As4BeCdGe2 in I-4, tetragonal (-1% strain applied along the [001] axis) was studied in HSE06 hybrid DFT, where its softest optical mode frequency at q = 0 (negative if unstable) equals 72.38 cm^-1.
Within SevenNet-l3i5 (machine-learned potential), Al2Au5Zn in Cmmm, orthorhombic (remark: doubtful: it relaxed to a cell whose proportions differ from the given one's by over 8%) is found to have an average volume per atom of 16.9 Å³ per atom.
Within DFT (PBEsol), LiPSr in P-6m2, hexagonal ((11-20) biaxial strain, ε = +2.4%) is found to have a computed bandgap of 0.61 eV.
PdAl in P213 (+2% biaxial strain in the (001) plane) was studied in HSEsol, where its computed bandgap equals 0.00 eV.